LAK on r2SCAN geometries predicts that an In atom (with a share of the trapped electrons; neighbours O at 2.11, 2.12, 2.15 and 2.35 Å; nearest metal In at 3.05 Å; 4.42 Å from the defect) at interstitial H (charge -1; as a hydroxyl; nearest metals In at 2.6 Å, In at 2.7 Å, In at 2.8 Å, In at 2.8 Å and In at 2.9 Å) in glassy In2O3 (remark: such values missed their lab check, which had only other elements; a learned potential made the glass; metals trap two of the electrons, and in HSE06 such forms are almost never as stable as charge +1; includes a lasting rearrangement of the glass) has a ¹¹⁵In nuclear quadrupole coupling constant (C_Q) of -224 MHz and a η (EFG) of 0.55.

r²SCAN gives an In atom (bonded to 6 O; 3.65 Å from the defect) at an O vacancy holding one H (charge +1; as H on metal; the missing O was bonded to 1 In, 1 Ga and 1 Zn; nearest metals Ga at 1.7 Å, In at 2.0 Å, Zn at 3.2 Å, Ga at 3.2 Å and In at 3.7 Å) in amorphous 3:2:1 indium-gallium-zinc oxide (remark: such values missed their lab check, which had only other elements; a learned potential made the glass; includes a lasting rearrangement of the glass) a ¹¹⁵In nuclear quadrupole coupling constant (C_Q) of 148 MHz and a η (EFG) of 0.73.

LAK on r2SCAN geometries gives an In atom (bonded to 5 O; to 4 O without the defect; 2.57 Å from the defect) at interstitial H (charge +1; as a hydroxyl; nearest metals Zn at 2.2 Å, Zn at 2.4 Å, In at 2.6 Å, Zn at 2.6 Å and Ga at 2.9 Å) in amorphous 1:3:2 indium-gallium-zinc oxide (remark: such values missed their lab check, which had only other elements; a learned potential made the glass) a ¹¹⁵In nuclear quadrupole coupling constant (C_Q) of -221 MHz.

r²SCAN predicts that an In atom (bonded to 6 O; 3.81 Å from the defect) at an O vacancy (charge 0; the missing O was bonded to 1 In and 3 Zn; nearest metals Zn at 1.6 Å, Zn at 1.8 Å, Zn at 1.8 Å, In at 2.6 Å and Zn at 3.1 Å) in amorphous InZnO_x (In/Zn = 1/3) (remark: such values missed their lab check, which had only other elements; a learned potential made the glass) has a ¹¹⁵In nuclear quadrupole coupling constant (C_Q) of 198 MHz and a η (EFG) of 0.44.